Relaxed structures from a DFT study of a free-standing (11-20) film of 10 cation layers cut from wurtzite (P63mc) GaN; with 3 H2O taken up on each face per 29 Å² cell

They can include metastable forms, forms that only their symmetry keeps from distorting, and reference structures, such as a clean host or a free molecule. Many lattices were held, and may come from another functional. Learned potentials proposed many of the starting structures, and made any amorphous part.

A film (20 Ga, 12 H, 20 N and 6 O atoms), relaxed in r2SCAN+rVV10:
58
Lattice="5.1883 0 0 0 5.516 0 0 0 36.2" pbc="T T F"
H 4.807 3.435 6.985
N 4.452 3.23 7.913
H 3.453 3.437 7.919
H 4.864 1.29 8.556
Ga 0.102 4.226 9.249
N 4.946 0.687 9.393
O 1.899 4.101 9.385
H 4.071 0.869 9.898
H 0.553 1.075 9.932
Ga 2.576 3.386 10.895
O 4.481 3.666 10.919
O 2.166 1.601 11.018
H 4.894 1.179 11.829
Ga 2.591 0.665 12.517
Ga 0.038 4.342 12.515
N 1.969 4.339 12.505
N 4.554 0.644 12.631
N 1.973 1.587 14.134
Ga 2.605 3.425 14.1
N 4.561 3.435 14.096
Ga 0.031 1.61 14.168
Ga 2.608 0.669 15.719
N 4.561 0.671 15.732
N 1.969 4.345 15.702
Ga 0.015 4.351 15.701
Ga 0.013 1.589 17.32
N 1.967 1.588 17.313
Ga 2.605 3.427 17.295
N 4.561 3.427 17.29
Ga 2.605 0.668 18.904
N 4.56 0.669 18.91
Ga 0.013 4.347 18.88
N 1.966 4.346 18.887
Ga 0.014 1.593 20.498
N 1.968 1.586 20.498
Ga 2.607 3.426 20.48
N 4.56 3.428 20.467
Ga 0.03 4.366 22.032
Ga 2.603 0.666 22.099
N 4.56 0.676 22.103
N 1.971 4.344 22.066
N 4.552 3.401 23.569
Ga 0.036 1.583 23.685
N 1.967 1.579 23.694
Ga 2.589 3.421 23.683
H 4.891 3.935 24.371
O 2.163 4.357 25.182
Ga 2.574 0.626 25.305
O 4.48 0.906 25.281
H 4.068 3.624 26.303
H 0.55 3.83 26.268
O 1.897 1.34 26.815
N 4.944 3.442 26.807
Ga 0.1 1.465 26.951
H 4.861 4.045 27.644
N 4.451 0.469 28.287
H 3.452 0.675 28.281
H 4.806 0.674 29.215

A film (20 Ga, 12 H, 20 N and 6 O atoms), relaxed in r2SCAN+rVV10:
58
Lattice="5.1883 0 0 0 5.516 0 0 0 36.1" pbc="T T F"
H 4.778 3.549 6.983
N 4.427 3.341 7.912
H 3.428 3.549 7.922
H 4.838 1.398 8.551
Ga 0.081 4.335 9.247
N 4.922 0.796 9.388
O 1.878 4.211 9.384
H 4.047 0.978 9.894
H 0.529 1.186 9.925
Ga 2.559 3.496 10.892
O 4.465 3.777 10.918
O 2.152 1.71 11.013
H 4.881 1.289 11.821
Ga 2.58 0.775 12.512
N 1.957 4.449 12.504
Ga 0.026 4.454 12.513
N 4.543 0.756 12.625
N 1.965 1.697 14.129
Ga 2.598 3.535 14.099
N 4.555 3.547 14.097
Ga 0.024 1.72 14.16
Ga 2.605 0.779 15.713
N 4.558 0.782 15.723
Ga 0.012 4.463 15.703
N 1.966 4.455 15.703
Ga 0.013 1.701 17.307
N 1.966 1.699 17.305
Ga 2.605 3.537 17.297
N 4.561 3.54 17.295
Ga 2.607 0.779 18.894
N 4.56 0.778 18.889
Ga 0.013 4.458 18.892
N 1.967 4.456 18.893
Ga 0.014 1.7 20.471
N 1.968 1.7 20.485
Ga 2.606 3.538 20.487
N 4.562 3.538 20.488
Ga 2.609 0.778 22.077
N 4.561 0.778 22.051
Ga 0.011 4.457 22.085
N 1.967 4.456 22.083
Ga 0.028 1.716 23.618
N 1.964 1.702 23.669
Ga 2.607 3.536 23.678
N 4.557 3.526 23.69
O 4.51 0.698 25.026
N 1.928 4.526 25.211
Ga 2.623 0.818 25.274
Ga 5.186 4.458 25.291
H 2.281 4.026 26.039
O 2.222 1.821 26.727
O 4.406 4.105 26.88
H 4.519 3.204 27.232
H 3.011 1.827 27.307
H 0.532 1.561 27.738
H 4.568 0.437 27.954
N 4.775 1.425 28.113
H 4.833 1.559 29.117
